compound & space group & system & functional & remark & result \\
\hline
MoSi2 & I4/mmm & cleavage through a sheet of Hf on Mo sites in the (001) plane, C11b structure, 2.44 Hf per nm² or 1 per 4 primitive cells of the plane, neutral cell, cut between atomic planes 1.33 Å apart, with Si outermost on both sides & r2SCAN & - & rigid-body separation energy E$_{sep}$ at a crack opening of 0.25 Å 0.383 J m⁻²; rigid-body separation energy E$_{sep}$ at a crack opening of 0.45 Å 0.987 J m⁻²; rigid-body separation energy E$_{sep}$ at a crack opening of 0.57 Å 1.387 J m⁻²; rigid-body separation energy E$_{sep}$ at a crack opening of 0.65 Å 1.655 J m⁻²; rigid-body separation energy E$_{sep}$ at a crack opening of 0.9 Å 2.451 J m⁻²; rigid-body separation energy E$_{sep}$ at a crack opening of 1.4 Å 3.650 J m⁻² \\
S1 Zn1 & P6$_3$mc & cleavage on the (0001) plane, wz, cut across a 2.34 Å interplanar spacing, Zn/S terminations on opposite sides & r2SCAN & - & rigid-body separation energy E$_{sep}$ at a crack opening of 0.15 Å 0.081 J m⁻²; rigid-body separation energy E$_{sep}$ at a crack opening of 0.3 Å 0.266 J m⁻²; rigid-body separation energy E$_{sep}$ at a crack opening of 0.45 Å 0.500 J m⁻²; rigid-body separation energy E$_{sep}$ at a crack opening of 0.6 Å 0.754 J m⁻²; rigid-body separation energy E$_{sep}$ at a crack opening of 0.64 Å 0.822 J m⁻²; rigid-body separation energy E$_{sep}$ at a crack opening of 0.8 Å 1.092 J m⁻² \\
Pt1 Si1 & Pnma & cleavage on the (100) plane, MnP prototype, lattice parameters b < a < c, cut across a 0.81 Å interplanar gap, each side ending in Si & r2SCAN & in r2SCAN the structure is unstable, or nearly so, even before it's strained & rigid-body separation energy E$_{sep}$ at a crack opening of 1.05 Å 2.285 J m⁻²; rigid-body separation energy E$_{sep}$ at a crack opening of 1.4 Å 2.835 J m⁻²; rigid-body separation energy E$_{sep}$ at a crack opening of 1.9 Å 3.240 J m⁻²; rigid-body separation energy E$_{sep}$ at a crack opening of 2.6 Å 3.484 J m⁻²; rigid-body separation energy E$_{sep}$ at a crack opening of 3.6 Å 3.581 J m⁻²; unrelaxed cleavage energy at full separation 3.623 J m⁻² \\
P1 Ta1 & I4$_1$md & cleavage on the (100) plane, NbAs-type structure, a cut that shares one atomic plane's atoms between the two sides, with P outermost on one side and Ta and P on the other & r2SCAN & r2SCAN probably overstates the clean faces' magnetism & rigid-body separation energy E$_{sep}$ at a crack opening of 0.15 Å 0.165 J m⁻²; rigid-body separation energy E$_{sep}$ at a crack opening of 0.3 Å 0.576 J m⁻²; rigid-body separation energy E$_{sep}$ at a crack opening of 0.45 Å 1.133 J m⁻²; rigid-body separation energy E$_{sep}$ at a crack opening of 0.6 Å 1.757 J m⁻²; rigid-body separation energy E$_{sep}$ at a crack opening of 0.8 Å 2.608 J m⁻²; rigid-body separation energy E$_{sep}$ at a crack opening of 1.05 Å 3.569 J m⁻² \\
Cu & Fm-3m & cleavage through a sheet of Al on Cu sites in the (111) plane, 18.09 Al per nm² or 1 per primitive cell of the plane, neutral cell, cut between atomic planes 2.06 Å apart & r2SCAN & - & unrelaxed cleavage energy at full separation 2.524 J m⁻² \\
Li1 O3 Ta1 & R3c & cleavage on the (10-11) plane, LiNbO$_3$-type structure, corrugated cut with sides interlocking by 0.60 Å, O outermost on both sides & r2SCAN & may depend on the slab's thickness; this cut was chosen for its relaxed work, and a flat one may break fewer bonds & unrelaxed cleavage energy at full separation 6.025 J m⁻² \\
BaSnO3 & Pm-3m & cleavage on the (100) plane, cubic perovskite structure, cut between atomic planes 2.07 Å apart, with Ba and O outermost on one side and Sn and O on the other & r2SCAN & may depend on the slab's thickness & unrelaxed cleavage energy at full separation 2.501 J m⁻² \\
Ba1 O3 Zr1 & Pm-3m & cleavage on the (100) plane, cubic perovskite, cut between planes 2.10 Å apart, Zr–O-terminated on one side and Ba–O-terminated on the other & r2SCAN & may depend on the slab's thickness & unrelaxed cleavage energy at full separation 2.559 J m⁻² \\
Al1 N1 & P6$_3$mc & cleavage on the (0001) plane, wz, cut across a 1.90 Å interplanar spacing, Al/N terminations on opposite sides & r2SCAN & - & rigid-body separation energy E$_{sep}$ at a crack opening of 0.15 Å 0.251 J m⁻²; rigid-body separation energy E$_{sep}$ at a crack opening of 0.3 Å 0.819 J m⁻²; rigid-body separation energy E$_{sep}$ at a crack opening of 0.45 Å 1.533 J m⁻²; rigid-body separation energy E$_{sep}$ at a crack opening of 0.6 Å 2.296 J m⁻²; rigid-body separation energy E$_{sep}$ at a crack opening of 0.8 Å 3.304 J m⁻²; rigid-body separation energy E$_{sep}$ at a crack opening of 1.05 Å 4.468 J m⁻² \\
Pb1 Se1 & Fm-3m & cleavage on the (100) plane, cleaved between atomic layers 3.09 Å apart, each surface terminated by both Pb and Se & r2SCAN & - & rigid-body separation energy E$_{sep}$ at a crack opening of 0.15 Å 0.025 J m⁻²; rigid-body separation energy E$_{sep}$ at a crack opening of 0.3 Å 0.078 J m⁻²; rigid-body separation energy E$_{sep}$ at a crack opening of 0.45 Å 0.143 J m⁻²; rigid-body separation energy E$_{sep}$ at a crack opening of 0.6 Å 0.209 J m⁻²; rigid-body separation energy E$_{sep}$ at a crack opening of 0.8 Å 0.290 J m⁻²; rigid-body separation energy E$_{sep}$ at a crack opening of 1.05 Å 0.374 J m⁻² \\
Be1 Se1 & F-43m & cleavage on the (100) plane, complementary Se- and Be-terminated surfaces, initial interplanar distance 1.29 Å at the cleavage plane & r2SCAN & - & rigid-body separation energy E$_{sep}$ at a crack opening of 1.05 Å 2.533 J m⁻²; rigid-body separation energy E$_{sep}$ at a crack opening of 1.4 Å 3.533 J m⁻²; rigid-body separation energy E$_{sep}$ at a crack opening of 1.9 Å 4.437 J m⁻²; rigid-body separation energy E$_{sep}$ at a crack opening of 2.6 Å 4.868 J m⁻²; rigid-body separation energy E$_{sep}$ at a crack opening of 3.6 Å 5.019 J m⁻² \\
Ir & Fm-3m & cleavage through a sheet of interstitial O in the (111) plane, 3.91 O per nm² or 1 per 4 primitive cells of the plane, neutral cell, cut between atomic planes 2.22 Å apart & r2SCAN & - & rigid-body separation energy E$_{sep}$ at a crack opening of 0.25 Å 0.438 J m⁻²; rigid-body separation energy E$_{sep}$ at a crack opening of 0.36 Å 0.759 J m⁻²; rigid-body separation energy E$_{sep}$ at a crack opening of 0.45 Å 1.025 J m⁻²; rigid-body separation energy E$_{sep}$ at a crack opening of 0.65 Å 1.568 J m⁻²; rigid-body separation energy E$_{sep}$ at a crack opening of 0.9 Å 2.102 J m⁻²; rigid-body separation energy E$_{sep}$ at a crack opening of 1.4 Å 2.746 J m⁻² \\
Ga1 N1 & P6$_3$mc & cleavage through a sheet of interstitial H in the (10-10) plane, hexagonal wurtzite, hydrogen sheet concentration 12.09 atoms per nm² or 2 for every primitive 2D cell, uncharged cell, split between atomic planes spaced 1.84 Å, each surface exposing both Ga and N & r2SCAN & the guests' form in the crystal is probably only metastable & rigid-body separation energy E$_{sep}$ at a crack opening of 0.25 Å 0.093 J m⁻²; rigid-body separation energy E$_{sep}$ at a crack opening of 0.45 Å 0.252 J m⁻²; rigid-body separation energy E$_{sep}$ at a crack opening of 0.65 Å 0.448 J m⁻²; rigid-body separation energy E$_{sep}$ at a crack opening of 0.85 Å 0.659 J m⁻²; rigid-body separation energy E$_{sep}$ at a crack opening of 0.9 Å 0.714 J m⁻²; rigid-body separation energy E$_{sep}$ at a crack opening of 1.4 Å 1.168 J m⁻² \\
O2 Ti1 & I4$_1$/amd & cleavage on the (101) plane, anatase, split between layers spaced 1.18 Å apart, with O as the outermost layer on each side & r2SCAN & - & rigid-body separation energy E$_{sep}$ at a crack opening of 0.15 Å 0.158 J m⁻²; rigid-body separation energy E$_{sep}$ at a crack opening of 0.3 Å 0.487 J m⁻²; rigid-body separation energy E$_{sep}$ at a crack opening of 0.38 Å 0.686 J m⁻²; rigid-body separation energy E$_{sep}$ at a crack opening of 0.45 Å 0.860 J m⁻²; rigid-body separation energy E$_{sep}$ at a crack opening of 0.6 Å 1.214 J m⁻²; rigid-body separation energy E$_{sep}$ at a crack opening of 0.8 Å 1.615 J m⁻² \\
NiGa & Pm-3m & cleavage on the (111) plane, cut between atomic planes 0.83 Å apart, with Ga outermost on one side and Ni on the other & r2SCAN & - & rigid-body separation energy E$_{sep}$ at a crack opening of 1.05 Å 1.840 J m⁻²; rigid-body separation energy E$_{sep}$ at a crack opening of 1.4 Å 2.402 J m⁻²; rigid-body separation energy E$_{sep}$ at a crack opening of 1.9 Å 2.960 J m⁻²; rigid-body separation energy E$_{sep}$ at a crack opening of 2.6 Å 3.357 J m⁻²; rigid-body separation energy E$_{sep}$ at a crack opening of 3.6 Å 3.578 J m⁻²; unrelaxed cleavage energy at full separation 3.667 J m⁻² \\